First-principles data

PET-OMAD-S+D3(BJ) (machine-learned potential) run on C6H16Al2Cl4N2 [No. 2], at 1.5 GPa finished: volume = 10 Å³/atom
r²SCAN+D3(BJ) run on MoSeTe [No. 12] finished: formation energy = -0.5 eV/atom
evGW0@PBEsol run on SrBi2O6 [No. 162], +3% uniaxial strain along [11-20] finished: computed band gap = 2.7 eV [lab value: unstrained SrBi2O6 (PbSb2O6 type, P-31m): band gap 1.93 eV]
r²SCAN-L run on C2H16Ga9N [No. 4] (remark: doubtful) finished: hole mass (harmonic mean over directions) = 1.534 m_e